We ran GGA-PBE on the (100) facet of SrAl₄ intermetallic (space group #139) (6.6 Å thick film) (remark: doubtful: it includes the strain energy of another functional's geometry) and found that its specific surface energy is 0.90 J m-2.

Experimentally, GaP (zinc-blende, F-43m) has a surface energy of 1.9 J/m² ((110) face). We ran PBE+D3(BJ) on the (10-10) facet of hexagonal GaP (16.8 Å thick film) (remark: doubtful: it includes the strain energy of another functional's geometry) and found that its specific surface energy is 0.89 J m-2.

When the (11-20) surface of InAlN2 (space group R3m) (8.3 Å film) is calculated with GGA-PBEsol, the specific surface energy is 1.57 J m-2.

We ran PET-OMat-S (machine-learned potential) on the (110) facet of NiCuAl₂ intermetallic (space group #123) (4.1 Å thick film) and found that its specific surface energy is 1.28 J m-2.

We ran PET-OMat-S (machine-learned potential) on the (010) facet of ordered In₀.₆Al₀.₄P₀.₆As₀.₄ (space group #8) (4.1 Å thick film) and found that its specific surface energy is 0.50 J m-2.

We ran PET-OMAD-S+D3(BJ) (machine-learned potential) on the (10-10) facet of wurtzite AlP (space group #186) (13.3 Å thick film) and found that its specific surface energy is 1.17 J m-2.

We ran SevenNet-0 (machine-learned potential) on the (001) facet of wolframite NiWO₄ (5.0 Å thick film) and found that its specific surface energy is 1.00 J m-2.

When the (111) facet of vacancy-ordered double perovskite Rb₂WCl₆ (space group #225) (11.4 Å thick film) is calculated with PET-OMAD-S (machine-learned potential), the specific surface energy is 0.08 J m-2.

When the (001) facet of manganese germanide MnGe (space group #198) (9.4 Å thick film) is calculated with GGA-PBEsol, the specific surface energy is 1.66 J m-2.

When the (11-20) facet of ordered Ga₀.₅Al₀.₅P₀.₅Sb₀.₅ (space group #160) (8.3 Å thick film) is calculated with SevenNet-l3i5 (machine-learned potential), the specific surface energy is 0.48 J m-2.

When the (11-20) facet of ordered Sc₀.₅Ga₀.₅N (space group #166) (9.3 Å thick film) is calculated with MACE-MPA-0 (machine-learned potential), the specific surface energy is 1.84 J m-2.

When the (100) surface of TiMoGeSi3 (space group C2) (4.1 Å film) is calculated with PET-OMat-S (machine-learned potential), the specific surface energy is 1.54 J m-2.

We ran PET-OMat-S (machine-learned potential) on the (11-20) facet of hexagonal MoP (9.6 Å thick film) and found that its specific surface energy is 2.29 J m-2.

We ran PET-OMat-S+D3(BJ) (machine-learned potential) on the (11-20) facet of ordered In₀.₅Ga₀.₅N (space group #156) (5.0 Å thick film) and found that its specific surface energy is 1.64 J m-2.

We ran LDA on the (101) facet of α-cristobalite-like CO₂ (9.9 Å thick film) (remark: doubtful: it includes the strain energy of another functional's geometry) and found that its specific surface energy is 0.19 J m-2.

We ran WC on the (010) surface of Ga2Al2P3As (space group Cm) (9.8 Å film) (remark: doubtful: it includes the strain energy of another functional's geometry) and found that its specific surface energy is 0.81 J m-2.

When the (100) facet of ordered Ta₀.₅Nb₀.₅C (space group #12) (17.8 Å thick film) is calculated with PET-OMat-S (machine-learned potential), the specific surface energy is 1.15 J m-2.

We ran GGA-PBEsol on the (100) surface of CoNiCu (space group Imm2) (3.7 Å film) and found that its specific surface energy is 2.46 J m-2.

When the (10-10) facet of wurtzite CuCl (space group #186) (9.9 Å thick film) is calculated with LDA+U (remark: doubtful: it includes the strain energy of another functional's geometry), the specific surface energy is 0.37 J m-2.

When the (11-20) facet of CoPdNi intermetallic (space group #156) (5.2 Å thick film) is calculated with revPBE (remark: doubtful: it includes the strain energy of another functional's geometry), the specific surface energy is 1.86 J m-2.

When the (110) facet of hafnium tantalum silicide HfTaSi (space group #69) (6.7 Å thick film) is calculated with MACE-MPA-0 (machine-learned potential), the specific surface energy is 2.07 J m-2.

We ran GGA-PBE on the (0001) surface of covellite CuS (space group P63/mmc) (22.0 Å film) and found that its specific surface energy is 0.55 J m-2.

We ran PET-MAD-S 1.6 (machine-learned potential) on the (001) surface of Sc2SnO5 (space group Cmcm) (5.2 Å film) and found that its specific surface energy is 1.61 J m-2.

Measurements on Ni (Fm-3m) find a mean surface energy of 1.82 J/m². We ran GGA-PBEsol on the (001) facet of face-centered cubic Ni (5.2 Å thick film) and found that its specific surface energy is 2.63 J m-2.